Computed values

We ran rev-vdW-DF2 on 3R-WS2 (-1.2% biaxial strain in the (0001) plane) and found that its εzz (z normal to the (0001) plane) is 0.719 %. We ran DFT (r2SCAN) on B4N3As (space group P3m1) (+2.4% biaxial strain in the (0001) plane) and found that its εzz (z normal to the (0001) plane) is -0.925 %. We ran HSE06+D3 on LaPtI (space group P-3m1) (+0.75% biaxial strain in the (0001) plane) and found that its εzz (z normal to the (0001) plane) is -0.843 %. When In4GaP2Sb3 (space group R3m, #160) (+0.8% biaxial strain in the (0001) plane) is calculated with DFT (r2SCAN), the εzz (z normal to the (0001) plane) is -0.433 %. When CsNdS2 (space group P6_3/mmc, #194) (-3% biaxial strain in the (0001) plane) is calculated with DFT-PBEsol, the εzz (z normal to the (0001) plane) is 1.963 %. We ran DFT (r2SCAN) on MgCd3S3Se (space group P3m1, #156) (-1.2% biaxial strain in the (0001) plane) and found that its εzz (z normal to the (0001) plane) is 1.099 %. When TlGaSSe (space group P6_3mc, #186) (+1.2% biaxial strain in the (0001) plane) is calculated with rVV10, the εzz (z normal to the (0001) plane) is -0.862 %. We ran DFT (r2SCAN) on ScCu2GaO4 (space group P-3m1, #164) (+2.25% biaxial strain in the (0001) plane) and found that its εzz (z normal to the (0001) plane) is -1.077 %. We ran DFT (r2SCAN) on hexagonal LiO (space group P6_3/mmc, #194) (-0.8% biaxial strain in the (0001) plane) and found that its εzz (z normal to the (0001) plane) is 0.137 %. When Zr3N4 (space group R-3m) (+1.6% biaxial strain in the (0001) plane) is calculated with DFT (r2SCAN), the εzz (z normal to the (0001) plane) is -1.471 %. When In2AlN3 (space group P-3m1, #164) (-2.4% biaxial strain in the (0001) plane) is calculated with DFT (r2SCAN), the εzz (z normal to the (0001) plane) is 1.043 %. We ran hybrid DFT (HSE06) on CsPbBr3 (space group R-3c, #167) (+1.5% biaxial strain in the (0001) plane) and found that its εzz (z normal to the (0001) plane) is -1.960 %.